First-principles data

Compound & Symmetry & Case & Functional & Remark & Result \\
\hline
alpha-alumina & R$\bar{3}$c, rhombohedral & interstitial H, charge +1, C1 symmetry, atom: the defect's H, with 1 O as neighbours & r2SCAN & - & Einstein frequency along the stiffest axis (all other atoms fixed) 3038 cm⁻¹; ν̃_E (intermediate-stiffness axis, all other atoms fixed) 1267 cm⁻¹; Einstein wavenumber along the softest principal axis (all other atoms fixed) 877 cm⁻¹ \\
Co at the Σ9 (114)[1-10] symmetric tilt grain boundary in bcc W & - & substituting for W, 2.35 solute atoms per nm² & PBEsol + Landauer transport & the same calculation in r2SCAN missed its lab check on pure metals' clean boundaries; the functionals differ widely on the added resistance; what a magnetic solute adds depends strongly on the functional; the functionals differ on the solute's moment; may not be converged; its magnetic state is unsure & solute-induced increase in specific grain boundary resistance 0.1 fΩ m²; specific resistance 1.32 fΩ m²; ⟨R⟩, average electron reflection probability 55.7 %; Landauer–Büttiker conductance per unit area 0.4216 ×10¹⁵ S/m² \\
HZO & P$\bar{1}$, triclinic & interstitial B, ordered phase of the alloy & DD-RSH-CAM & a lower state may be missing; this method missed its lab check & (3+/+) CTL above the VBM 4.67 eV; (3+/+) CTL below the CBM 1.84 eV \\
β-Ga$_2$O$_3$ (space group C2/m) doped with 6.3×10²⁰ cm⁻³ Cl substituting for 1.11% of the O & - & periodic array of neutral dopants, site beside 3 Ga (1 of them tetrahedral), at the undoped r2SCAN lattice, no spin-orbit coupling & r2SCAN & the same calculation in HSE06 missed its lab check & calculated bandgap shift of the undoped host with the same number of added electrons and a uniform compensating background -0.008 eV; absorption-edge blueshift for the pristine host with as many added electrons and a uniform compensating background 0.840 eV; m*$_e$,opt of the undoped host at matched carrier density with jellium compensation 0.389 mₑ; bare free-carrier plasmon energy of the impurity-free host with the same number of added electrons in jellium 1.50 eV \\
gas-phase ion-pair formation e⁻ + MoCl5(SMe2) → MoCl4(SMe2)⁺ + Cl⁻ + e⁻ & - & - & r²SCAN-D4//ωB97X-D3(BJ) & not checked against measurements & thermochemical onset at 0 K 6.35 eV \\
Gd-doped zinc-blende Ga$_{0.75}$Sc$_{0.25}$N (8.33% of cations replaced) & - & zero stress, one Ga$_{32}$Sc$_{12}$Gd$_4$N$_{48}$ special quasirandom structure (SQS) & PBEsol & not checked against measurements & relative energy with respect to the wurtzite phase 61.8 meV per formula unit \\
a-In–Ga–Zn–O with cation ratio In:Ga:Zn = 1:1:4 & - & Zn atom (bonded to 4 O; 3.93 Å from the defect) at an O vacancy holding one H (charge -1; as H on metal; the missing O was bonded to 4 Zn; nearest metals Zn at 1.5 Å, Zn at 1.7 Å, In at 2.1 Å, Zn at 2.7 Å and Zn at 3.3 Å) & r2SCAN & not checked against measurements; a learned potential made the glass; it may ionize in a larger cell; metals trap two of the electrons, and in HSE06 such forms are almost never as stable as charge +1; without the cell's charged background, about 0.2 eV higher per unit of positive charge; with the core hole its sign may differ & Zn 1s binding energy shift without final-state effects, relative to the Zn average in the defect-free film 0.03 eV; initial-state Zn 1s core-level binding energy shift relative to the same atom in the defect-free structure 0.08 eV \\
non-crystalline SiO$_2$ & - & one N2 molecule, guest in the most stable position of one cell, its centre 3.2 Å from the nearest atom of the empty glass, nearest guest–host pair N–O at 3.16 Å & PBE0-D3(BJ) on r²SCAN+rVV10 geometries & not checked against measurements; a learned potential made the glass & solution energy (relative to the free gas, negative if bound) -0.26 eV \\
Ce:Hf$_{0.5}$Zr$_{0.5}$O$_2$ in the antipolar Pbca phase, 37.5 cation% Ce & - & zero stress, one Ce$_{12}$Hf$_{10}$Zr$_{10}$O$_{64}$ special quasirandom structure (SQS) & r²SCAN+rVV10 & - & effective coordination number around O 3.4; mean bond length at O sites 2.193 Å \\
zinc-blende indium arsenide & F$\bar{4}$3m, cubic & Ge-for-As substitution, BTE-RTA, T = 300 K, q = -1, n$_{def}$ = 1e20 cm⁻³, carrier-phonon scattering not included & r²SCAN + T-matrix and Boltzmann transport & this method missed its lab check on dopants that give free carriers; the defect's scattering is probably a little low; the change in the bonds probably reaches beyond the atoms calculated; the host's gap nearly or wholly closes in this functional & phonon frequency f_50 at 50% of the accumulated κ$_{ph}$ 1.1 THz; cutoff phonon mean free path for 50% accumulation of κ$_{lat}$ 400 nm \\
4H-SiC(0001), with one H on each top Si atom & - & O atom (in OH; bonded to H, and to Si of the surface; accepting an H bond from O) of reacted O2 (split into 2 × OH (with H from the slab, on Si)), coverage 1.02 per nm² & HSE06 ΔSCF on r²SCAN+rVV10 geometries & other products may be lower & binding energy E$_b$ of the oxygen 1s level with respect to the vacuum level of the surface without adsorbates (calibrated to one measured line) 537.56 eV \\
Sr-site-substituted SrTiO$_3$ in the perovskite structure (3 Ba per 4 f.u.) & - & lowest arrangement found, (111) film at 0% biaxial strain, space group Pm, pseudocubic axes a ≤ b ≤ c & PBEsol & not checked against measurements; for one orientation of the dopants & unit-cell edge length a 3.956 Å; unit-cell dimension b 3.970 Å; lattice parameter c 3.970 Å; V$_{cell}$/Z 62.34 Å^3; mean interoctahedral B–X–B bond angle 173.1 degrees; largest departure of a unit-cell angle from 90° 0.1 degrees \\
CHCCHCHCC adsorbate on PtSi(011) with Si termination, indexed with axes b < a < c & - & - & RPBE//rev-vdW-DF2 & the same calculation in rev-vdW-DF2 missed its lab check & formation energy relative to CH$_4$(g) and H$_2$(g) 9.70 eV \\
epitaxial Ni strained to the in-plane lattice of Pt(110) & - & - & rev-vdW-DF2 & the same calculation in r2SCAN+rVV10 missed its lab check on wetting; two layers have merged into one denser, buckled layer & layer 3 addition energy per atom, relative to the equilibrium bulk metal -0.14 eV \\
β-Si3N4(0001) with 6.0 OH and 6.0 NH per nm² & - & trichloro(cyclopentadienyl)hafnium adsorbed, 1.50 nm² cell & transition-state theory on rev-vdW-DF2//r²SCAN+rVV10 & not checked against measurements; includes a surface proton's move; the slab has a lower form & k$_B$ T² d ln k$_{des}$/dT for molecular desorption at 250 °C 0.89 eV; log10 of the molecular desorption rate constant in s⁻¹ at 150 °C 8.2; log10 of the molecular desorption rate constant in s⁻¹ at 250 °C 10.3; log10 of the molecular desorption rate constant in s⁻¹ at 350 °C 11.6; log10 of the molecular desorption rate constant in s⁻¹ at 450 °C 12.6 \\
wurtzite GaN with Be on 25% of the cation sites and Hf on 25% of the cation sites & - & stress-free, one quasi-random Ga24Be12Hf12N48 cell, single domain & r²SCAN+rVV10 & not checked against measurements & piezoelectric constant e$_{33}$ 1.78 C/m²; piezoelectric constant e$_{31}$ -0.33 C/m²; piezoelectric constant e$_{15}$ -0.09 C/m²; e31,f piezoelectric coefficient of a substrate-clamped film -1.15 C/m² \\
1T-hafnium disulfide & P$\bar{3}$m1, trigonal & Ge-for-S substitution & r²SCAN+rVV10 & - & nearest-neighbour distance d$_{NN}$ of Ge (neighbour: Hf), charge -2 2.59 Å; off-center displacement of Ge (charge state -2) 0.30 Å \\
gas-phase reaction ZrCl3(NiPr2) → ZrCl3 + NiPr2 & - & - & a collision-limit estimate on PBE0-D3(BJ) & not checked against measurements & log10 of the upper limit to the high-pressure-limit rate constant (s⁻¹) at 200 °C -21.3; log10 of the upper limit to the high-pressure-limit rate constant (s⁻¹) at 300 °C -14.1; log10 of the upper limit to the high-pressure-limit rate constant (s⁻¹) at 400 °C -9.0 \\
ring-opening reaction of cyclo[C(CH$_2$CH$_3$)(O)CHCHCHCH]* to adsorbed CH$_3$CH$_2$C(O)CHCHCHCH over Mo(110) & - & - & optB88-vdW//rev-vdW-DF2 & the same calculation in rev-vdW-DF2 missed its lab check & transition-state energy relative to the adsorbed reactant 0.69 eV \\
Sn vacancy in freestanding monolayer SnO & - & - & dielectric-dependent range-separated hybrid r²SCAN & such values missed their lab check & (+/0) CTL above the VBM 1.19 eV; (+/0) CTL below the CBM 4.43 eV; CTL (+1/0) w.r.t. vacuum -5.87 eV; (0/-) CTL above the VBM 2.05 eV; (0/-) CTL below the CBM 3.57 eV; CTL (0/-1) w.r.t. vacuum -5.01 eV \\
gas-phase dissociative ionization e⁻ + EtSH → CH3CH2S + H⁺ + 2 e⁻ & - & parent molecule: ethanethiol & ωB97M-V//ωB97X-D3(BJ) & not checked against measurements & thermochemical onset at 0 K 17.13 eV \\
ruthenium aluminide & Pm$\bar{3}$m, cubic & ledge along [001] on the (110)-oriented surface, (430) vicinal, 14.7 Å terraces, step height 1 layer, no reconstruction, 2nd-lowest-energy edge termination (PBEsol, midpoint μ), min. CN = 8 at Ru, Al deficit 0.5 atoms/period vs bulk + terraces, reported site: Al with CN = 13 (r$_{cut}$ = 3.09 Å) & PBEsol & - & outward displacement from the bulk position normal to the vicinal surface -0.15 Å; mean signed deviation of bond lengths from their bulk values -1.7 % \\
the reaction AlCl3* → AlCl2* + Cl* on Rh(111) & - & - & harmonic transition-state theory on rev-vdW-DF2 & this method missed its lab check on barriers & log10(k$_1$/s⁻¹), forward step, T = 200 °C 11.5; log10(k$_1$/s⁻¹), forward step, T = 300 °C 11.7; log10(k$_1$/s⁻¹), forward step, T = 400 °C 11.8; log10 of the reverse reaction rate per site in s⁻¹ at unit coverages and 300 °C 9.6; log10 of the reactive uptake coefficient per gas-surface collision at T = 300 °C 0.0 \\
tetragonal strontium titanate & - & Al-for-Ti substitution, in the q = -1 charge state & r2SCAN & such values missed their lab check, which had only other elements & Sr 3d initial-state CLS (binding-energy scale, perfect-crystal reference) of one atom at a distance of 3.3 Å from the defect centre -0.01 eV; mean initial-state Sr 3d binding energy shift of 7 atoms at 3.4 Å from the defect centre, relative to the pristine crystal -0.01 eV; mean initial-state Ti 2p binding energy shift of 2 atoms at 3.8 Å from the defect centre, relative to the pristine crystal -0.08 eV \\